Simulation summary

Calculations on ZrTeSe (P1) (58% unlike-species pairs, P1 ordering) with r²SCAN (remark: doubtful: it includes the strain energy of another functional's geometry) yield an E_form of -1.18 eV atom⁻¹.
Calculations on Mn₄FeIr₃ (I4/mmm) with MACE-MPA-0 (machine-learned potential) yield an E_form of -0.13 eV atom⁻¹.
With GGA-PBEsol, we obtain for ScTiPbN (P3̄m1) (17% unlike-species pairs, P3̄m1 ordering) an E_form of -1.18 eV atom⁻¹.
Calculations on AgAlSiTe₄ (I4̄) with r²SCAN yield an E_form of -0.29 eV atom⁻¹.